Computed values

r²SCAN gives a Zn atom (bonded to 6 O; 3.86 Å from the defect) at an O vacancy (charge 0; the missing O was bonded to 3 In; nearest metals In at 1.9 Å, In at 1.9 Å, In at 2.3 Å, Zn at 3.5 Å and Zn at 3.5 Å) in In-Ga-Zn oxide (amorphous, 3:1:2 metal atomic ratio) (remark: such values missed their lab check; a learned potential made the glass) a ⁶⁷Zn quadrupole coupling C_Q (eQV_zz/h) of 14.9 MHz and an electric-field-gradient (EFG) asymmetry η of 0.21. HSE06 on r2SCAN geometries gives a Zn atom (bonded to 4 O; 3.29 Å from the defect) at interstitial H (charge +1; as a hydroxyl; nearest metals Zn at 2.3 Å, Zn at 2.5 Å, In at 2.7 Å, In at 2.7 Å and In at 2.7 Å) in amorphous indium-zinc oxide (1:2 In:Zn) (remark: such values missed their lab check; a learned potential made the glass; the sign means little, as η is near 1) a ⁶⁷Zn quadrupole coupling C_Q (eQV_zz/h) of -18.5 MHz. LAK on r2SCAN geometries predicts that a Zn atom (bonded to 5 O at 1.91 to 2.45 Å) in amorphous gallium-zinc oxide (5:1 Ga:Zn) (quenched, defect-free, sample ID 3) (remark: such values missed their lab check; a learned potential made the glass) has a ⁶⁷Zn quadrupole coupling C_Q (eQV_zz/h) of 19.1 MHz. r2SCAN with semicore states predicts that a Zn atom (bonded to 5 O at 2.01 to 2.19 Å) in In-Ga-Zn oxide (amorphous, 1:3:6 metal atomic ratio) (quenched, defect-free, sample ID 5) (remark: such values missed their lab check; a learned potential made the glass) has a ⁶⁷Zn quadrupole coupling C_Q (eQV_zz/h) of 14.1 MHz. LAK on r2SCAN geometries gives a Zn atom (bonded to 4 O at 1.92 to 2.00 Å) (the 3rd highest in coupling of 3 such) in amorphous In-Zn oxide (In:Zn = 1:5) (defect-free, quenched sample 6) (remark: such values missed their lab check; a learned potential made the glass) a ⁶⁷Zn quadrupole coupling C_Q (eQV_zz/h) of -15.3 MHz. r²SCAN predicts that a Zn atom (with a share of the trapped electrons; neighbours O at 1.96, 2.06 and 2.16 Å; nearest metal Ga at 2.33 Å; 1.83 Å from the defect) at an O vacancy holding one H (charge -1; as H on metal; the missing O was bonded to 1 In, 1 Ga and 2 Zn; nearest metals Ga at 1.8 Å, Zn at 1.8 Å, In at 2.4 Å, Zn at 2.4 Å and Ga at 2.6 Å) in In-Ga-Zn oxide (amorphous, 3:2:1 metal atomic ratio) (remark: such values missed their lab check; a learned potential made the glass; it may ionize in a larger cell; metals trap two of the electrons, and in HSE06 such forms are almost never as stable as charge +1; the sign means little, as η is near 1) has a ⁶⁷Zn quadrupole coupling C_Q (eQV_zz/h) of -26.1 MHz and an electric-field-gradient (EFG) asymmetry η of 0.97. LAK on r2SCAN geometries gives a Zn atom (neighbours O at 1.98, 1.99 and 2.01 Å; H at 1.61 Å; nearest metal Zn at 2.92 Å; 1.61 Å from the defect) at interstitial H (charge -1; as H on metal; nearest metals Zn at 1.6 Å, In at 2.0 Å, In at 2.7 Å, Zn at 2.7 Å and Zn at 2.8 Å) in amorphous indium-zinc oxide (1:1 In:Zn) (remark: such values missed their lab check; a learned potential made the glass; usually not the lowest form at this charge; includes a lasting rearrangement of the glass) a ⁶⁷Zn quadrupole coupling C_Q (eQV_zz/h) of -13.5 MHz and an electric-field-gradient (EFG) asymmetry η of 0.71. r²SCAN gives a Zn atom (bonded to 4 O; 3.13 Å from the defect) at an O vacancy holding one H (charge +1; as H on metal; the missing O was bonded to 2 Ga and 1 Zn; nearest metals Ga at 1.6 Å, Ga at 2.0 Å, Zn at 2.5 Å, Zn at 3.1 Å and Zn at 3.3 Å) in amorphous Ga-Zn oxide (Ga:Zn = 1:1) (remark: such values missed their lab check; a learned potential made the glass) a ⁶⁷Zn quadrupole coupling C_Q (eQV_zz/h) of 23.4 MHz and an electric-field-gradient (EFG) asymmetry η of 0.15.